First-principles data

| compound | case | functional | remark | result |
|---|---|---|---|---|
| Ga-Zn-O in the amorphous phase (Ga:Zn at. ratio 2:1) | Zn atom (bonded to 5 O; 2.46 Å from the defect) at interstitial H (charge -1; as a hydroxyl; nearest metals Ga at 2.4 Å, Zn at 2.5 Å, Zn at 2.7 Å, Ga at 3.2 Å and Ga at 3.2 Å) | HSE06 on r2SCAN geometries | such values missed their lab check; a learned potential made the glass; metals trap two of the electrons | ⁶⁷Zn NMR quadrupolar coupling parameter C_Q 15.3 MHz |
| Ga-Zn-O in the amorphous phase (Ga:Zn at. ratio 1:2) | Zn atom (bonded to 4 O; 3.85 Å from the defect) at an O vacancy holding one H (charge +1; as H on metal; the missing O was bonded to 1 Ga and 2 Zn; nearest metals Ga at 1.8 Å, Zn at 1.9 Å, Zn at 2.6 Å, Zn at 3.4 Å and Ga at 3.4 Å) | HSE06 on r2SCAN geometries | such values missed their lab check; a learned potential made the glass | ⁶⁷Zn NMR quadrupolar coupling parameter C_Q 22.8 MHz |
| In-Zn-O in the amorphous phase (In:Zn at. ratio 1:2) | Zn atom (bonded to 4 O; 3.45 Å from the defect) at an O vacancy with one H 2.9 Å away (charge -1; as H on metal; the missing O was bonded to 1 In and 3 Zn; the metals nearest to the vacant site are Zn at 1.5 Å, Zn at 1.6 Å, Zn at 1.9 Å, In at 2.7 Å and In at 2.9 Å) | HSE06 on r2SCAN geometries | such values missed their lab check; a learned potential made the glass; metals trap two of the electrons, and in HSE06 such forms are almost never as stable as charge +1 | ⁶⁷Zn NMR quadrupolar coupling parameter C_Q -11.5 MHz |
| amorphous In-Zn oxide (In:Zn = 1:3) | Zn atom (bonded to 3 O; to 4 O without the defect; 2.53 Å from the defect) at an O vacancy (charge 0; the missing O was bonded to 3 In and 1 Zn; nearest metals In at 1.8 Å, In at 2.0 Å, Zn at 2.5 Å, In at 2.7 Å and In at 3.5 Å) | LAK on r2SCAN geometries | such values missed their lab check; a learned potential made the glass; it may ionize in a larger cell | ⁶⁷Zn NMR quadrupolar coupling parameter C_Q 33.8 MHz |
| amorphous indium gallium zinc oxide with an atomic ratio of In:Ga:Zn = 2:1:3 | Zn atom (bonded to 4 O; 2.32 Å from the defect) at interstitial H (charge -1; as a hydroxyl; nearest metals Zn at 2.3 Å, In at 2.5 Å, Zn at 2.6 Å, In at 2.8 Å and In at 2.8 Å) | HSE06 on r2SCAN geometries | such values missed their lab check; a learned potential made the glass; it may ionize in a larger cell; metals trap two of the electrons, and in HSE06 such forms are almost never as stable as charge +1 | ⁶⁷Zn NMR quadrupolar coupling parameter C_Q -20.8 MHz |
| amorphous indium gallium zinc oxide with an atomic ratio of In:Ga:Zn = 1:3:6 | Zn atom (bonded to 5 O; to 6 O without the defect; 3.46 Å from the defect) at an O vacancy with one H 2.4 Å away (charge -1; as H on metal; the missing O was bonded to 2 In, 1 Ga and 1 Zn; the metals nearest to the vacant site are In at 1.7 Å, Ga at 1.9 Å, Zn at 2.3 Å, In at 2.6 Å and Zn at 3.4 Å) | r2SCAN meta-GGA | such values missed their lab check; a learned potential made the glass; it may ionize in a larger cell; metals trap two of the electrons, and in HSE06 such forms are almost never as stable as charge +1 | ⁶⁷Zn NMR quadrupolar coupling parameter C_Q -18.3 MHz; asymmetry parameter η of the electric field gradient tensor 0.48 |
| amorphous phase of InGaZnO₄ (3 K/ps quench) | Zn atom (bonded to 3 O; 2.45 Å from the defect) at interstitial H (charge -1; as a hydroxyl; nearest metals Zn at 2.5 Å, In at 2.5 Å, Zn at 2.5 Å, In at 2.6 Å and Zn at 2.6 Å) | r2SCAN meta-GGA | such values missed their lab check; a learned potential made the glass; it may ionize in a larger cell; metals trap two of the electrons, and in HSE06 such forms are almost never as stable as charge +1; includes a lasting rearrangement of the glass | ⁶⁷Zn NMR quadrupolar coupling parameter C_Q 20.5 MHz; asymmetry parameter η of the electric field gradient tensor 0.87 |
| amorphous indium gallium zinc oxide with an atomic ratio of In:Ga:Zn = 5:1:3 | Zn atom (bonded to 5 O at 1.99 to 2.20 Å), non-defective cell, melt-quench realization 5 | r2SCAN meta-GGA | such values missed their lab check; a learned potential made the glass; the sign means little, as η is near 1 | ⁶⁷Zn NMR quadrupolar coupling parameter C_Q -17.5 MHz; asymmetry parameter η of the electric field gradient tensor 0.97 |
| Ga-Zn-O in the amorphous phase (Ga:Zn at. ratio 1:5) | Zn atom (bonded to 4 O; 3.31 Å from the defect) at an O vacancy with one H 2.1 Å away (charge -1; as H on metal; the missing O was bonded to 1 Ga and 2 Zn; the metals nearest to the vacant site are Ga at 1.4 Å, Zn at 1.7 Å, Zn at 1.7 Å, Zn at 2.9 Å and Ga at 3.2 Å) | HSE06 on r2SCAN geometries | such values missed their lab check; a learned potential made the glass; metals trap two of the electrons, and in HSE06 such forms are almost never as stable as charge +1 | ⁶⁷Zn NMR quadrupolar coupling parameter C_Q 8.9 MHz |
| amorphous indium gallium zinc oxide with an atomic ratio of In:Ga:Zn = 1:1:4 | Zn atom (bonded to 5 O; 3.33 Å from the defect) at interstitial H (charge -1; as H on metal; nearest metals Zn at 1.6 Å, Zn at 1.7 Å, In at 2.9 Å, In at 2.9 Å and Zn at 3.0 Å) | HSE06 on r2SCAN geometries | such values missed their lab check; a learned potential made the glass; usually not the lowest form at this charge | ⁶⁷Zn NMR quadrupolar coupling parameter C_Q -8.8 MHz |
| In-Zn-O in the amorphous phase (In:Zn at. ratio 1:5) | Zn atom (bonded to 4 O; 3.71 Å from the defect) at an O vacancy holding one H (charge +1; as H on metal; the missing O was bonded to 2 In and 2 Zn; nearest metals Zn at 1.9 Å, In at 2.2 Å, In at 2.4 Å, Zn at 2.7 Å and Zn at 3.6 Å) | r2SCAN meta-GGA | such values missed their lab check; a learned potential made the glass | ⁶⁷Zn NMR quadrupolar coupling parameter C_Q -22.7 MHz; asymmetry parameter η of the electric field gradient tensor 0.23 |
| amorphous Ga-Zn oxide (Ga:Zn = 1:1) | Zn atom (bonded to 4 O; 2.75 Å from the defect) at interstitial H (charge +1; as a hydroxyl; nearest metals Zn at 2.4 Å, Zn at 2.4 Å, Zn at 2.6 Å, Ga at 2.7 Å and Zn at 2.7 Å) | HSE06 on r2SCAN geometries | such values missed their lab check; a learned potential made the glass; includes a lasting rearrangement of the glass | ⁶⁷Zn NMR quadrupolar coupling parameter C_Q -15.8 MHz |
| amorphous Ga-Zn oxide (Ga:Zn = 5:1) | Zn atom (bonded to 4 O; 2.81 Å from the defect) at an O vacancy (charge 0; the missing O was bonded to 3 Ga; nearest metals Ga at 1.6 Å, Ga at 1.7 Å, Ga at 2.1 Å, Zn at 2.8 Å and Ga at 3.0 Å) | LAK on r2SCAN geometries | such values missed their lab check; a learned potential made the glass | ⁶⁷Zn NMR quadrupolar coupling parameter C_Q 17.4 MHz |
| amorphous indium gallium zinc oxide with an atomic ratio of In:Ga:Zn = 2:3:1 | Zn atom (bonded to 4 O at 1.88 to 2.13 Å), non-defective cell, melt-quench realization 4 | r2SCAN meta-GGA | such values missed their lab check; a learned potential made the glass; the sign means little, as η is near 1 | ⁶⁷Zn NMR quadrupolar coupling parameter C_Q 21.6 MHz; asymmetry parameter η of the electric field gradient tensor 0.96 |